Computed values

SrAu3 (Pnma, No. 62) / r²SCAN+rVV10 / density ρ: 12.52 g/cm³ / decomposition energy (negative if stable): 31 meV per atom / cohesion energy: 3.92 eV per atom / D(E_F): 0.26 per eV per atom
FeCo2Ge3 (Pmma, No. 51) / r2SCAN / volume: 13.9 Å^3/atom
Ba12V4O19 (C2) / r2SCAN / volume: 17.9 Å^3/atom
Cu3Au-type MnNi3, double counting: fixed, kelvin: 1000 / r²SCAN+DMFT at 1000 K with a fixed double counting / DMFT magnetic-ion character of the band-edge states (lesser of the two edge values, 0 if there is no gap or a broad band defines it): 0.00 %
Na2Ni2B12O21 (C2/c, No. 15), neutral oxygen vacancy, O-rich conditions / r2SCAN / E_f: 5.84 eV
Th2PdSi3(100) slab (Fmmm, No. 69) / r²SCAN+rVV10 / E_surf: 1.67 J/m2
Bi8Ir7SiO32 (P1) / r²SCANh (remark: the magnetic order is undecided) / maximum local moment m_max: 0.79 μ_B / μ_0M_s: 0.08 T
Ba2SnS4(100) slab (P2_1/c, No. 14) / r2SCAN / E_surf: 0.41 J/m2
Sc2TiN3 (Immm) / r2SCAN / bulk modulus: 239 GPa
Sr2Sb2S5 (Pca2_1, No. 29) / r²SCAN+rVV10 / formation enthalpy: -1.22 eV per atom
Y17NiZr6O36 (P1, No. 1) / r2SCAN / volume: 14.5 Å^3/atom
YPd5Se (P4/mmm, No. 123) / r2SCAN / density ρ: 9.58 g/cm³ / decomposition energy (negative if stable): 79 meV per atom / cohesion energy: 4.49 eV per atom / D(E_F): 0.53 per eV per atom
Ti4As3(411) slab (I-43d, No. 220) / r2SCAN / E_surf: 1.40 J/m2
Sc3SbTe2 (Immm, No. 71) / r2SCAN / rigidity modulus: 37 GPa / Young's modulus: 93 GPa
Ba5In4Te4S7 (Imm2, No. 44) / r2SCAN / bulk modulus: 34 GPa
CuZn8Al15O32 (R-3m, No. 166) / r²SCANh / volume: 9.4 Å^3/atom